First-principles data

| formula | symmetry | theory | remark | result | expt. |
|---|---|---|---|---|---|
| NaLiFeO$_3$ | Fdd2 | r2SCAN+U | - | volumetric mass density 3.80 g/cm3 | - |
| In$_2$AlClF$_4$ | P4/mmm | r2SCAN+rVV10 | - | volumetric mass density 4.56 g/cm3; decomposition energy ΔE$_d$ (compound minus competing phases) 48 meV/atom; cohesive energy of the solid 4.37 eV atom⁻¹ | - |
| Rb2WCl6 | I4/mmm | HSEsol | - | E$_{form}$ -1.54 eV atom⁻¹ | Rb2WCl6 (Fm-3m): formation enthalpy -1429 kJ/mol (single crystal, 298 K) |
| MnWCl$_7$ | P4$_2$/mmc | r2SCAN+U | - | largest atomic magnetic moment 4.41 μ_B; volume magnetization μ$_{0M}$ 0.00 T; ferromagnetic stabilization energy relative to the lowest competing magnetic order -20 meV per magnetic atom | - |
| SrGaBO$_4$ | I$\bar{4}$ | DFT (r2SCAN) | - | E$_{form}$ -2.55 eV atom⁻¹ | - |
| CrVI$_6$ | P$\bar{3}$1m | r2SCAN+rVV10 | the magnetic order is undecided | largest atomic magnetic moment 3.05 μ_B; volume magnetization μ$_{0M}$ 0.21 T; ferromagnetic stabilization energy relative to the lowest competing magnetic order 1 meV per magnetic atom | - |
| CrV$_2$I$_6$ | C2/m | r2SCAN+U+rVV10 | - | E$_{form}$ -0.69 eV atom⁻¹ | - |
| CePdGe$_2$ | Cmcm | DFT (r2SCAN) | - | calculated band gap E$_g$ 0.00 eV | - |
| orthorhombic molybdenum digermanide | - | DFT (r2SCAN) | - | volumetric mass density 8.50 g/cm3; decomposition energy ΔE$_d$ (compound minus competing phases) -75 meV/atom; cohesive energy of the solid 4.61 eV atom⁻¹; Fermi-level density of states 0.10 per eV per atom | MoGe2 (β, MoSi2 type, I4/mmm): density 8.91 g/cm³ (calculated from X-ray cell) |
| LiAu$_2$As | C2 | DFT (PBE) | - | total magnetic moment per atom 0.00 μB per atom | - |
| KRe$_2$N$_5$ | R$\bar{3}$m | r2SCAN+rVV10 | - | total magnetic moment per atom 0.00 μB per atom | - |
| RbWMo$_2$S$_3$ | Pm | r2SCAN+rVV10 | - | volumetric mass density 6.04 g/cm3; decomposition energy ΔE$_d$ (compound minus competing phases) 20 meV/atom; cohesive energy of the solid 5.22 eV atom⁻¹ | - |
| Mn$_5$B$_3$ | I4/mcm | DFT (PBE) | - | largest atomic magnetic moment 1.44 μ_B; volume magnetization μ$_{0M}$ 1.14 T; magnitude of the spin polarisation of the Fermi-level density of states 29 %; ferromagnetic stabilization energy relative to the lowest competing magnetic order 34 meV per magnetic atom | - |
| KV(SO$_4$)$_2$ | R$\bar{3}$ | r2SCAN+U | - | V/N 13.2 Å³/atom | - |
| CdCrF$_6$ | R$\bar{3}$ | DFT (PBE) | - | total magnetic moment per atom 0.25 μB per atom | - |
| potassium hydride (KH) | Fm$\bar{3}$m | AFQMC on cohesion (against r2SCAN) | - | auxiliary-field quantum Monte Carlo correction to the cohesive energy 0.01 eV atom⁻¹ | - |
| Be$_3$CO$_2$N$_2$ | P$\bar{4}$m2 | DFT (PBE) | - | E$_{form}$ -1.45 eV atom⁻¹ | - |
| SiOCl$_2$ | P$\bar{1}$ | r2SCAN+rVV10 | - | E$_{form}$ -2.07 eV atom⁻¹ | - |
| Mn$_7$Cu$_2$Bi$_6$Sb$_2$ | P$\bar{3}$m1 | r2SCAN+rVV10 | - | E$_{form}$ -0.04 eV atom⁻¹ | - |
| Na$_2$NiMn$_4$Cl$_{13}$ | P$\bar{1}$ | r2SCAN+U | - | V/N 24.3 Å³/atom | - |
| NaAgTe | F$\bar{4}$3m | hybrid DFT (HSE06) | - | calculated E$_g$^dir 1.44 eV | - |
| Sr3CoO4 | C2/c | r2SCAN+U | - | volumetric mass density 5.11 g/cm3; decomposition energy ΔE$_d$ (compound minus competing phases) 47 meV/atom | - |
| Rb$_2$K$_4$O$_3$ | C2/m | DFT (r2SCAN) | - | V/N 22.9 Å³/atom | - |
| (NH4)2NaFeF6 | Fm-3m | a test of r2SCAN's magnetic order (no splitting calculated) | - | HSE06 mean altermagnetic band splitting 0.000 eV | - |